Computed values

S2Se2SnV (Pm, no. 6); r2SCAN+D3(BJ); mean density of states in a window of roughly ±0.2 eV centred on EF 0.402 states/eV per atom; near-EF spin polarization 70.40 %; maximum local spin moment 1.333 μ_B
Ag7Au (Fm-3m, no. 225), platinum on the silver site (next to 12 Ag), on 1 of 28 sublattice sites; mBEEF; energy of substitution 0.11 eV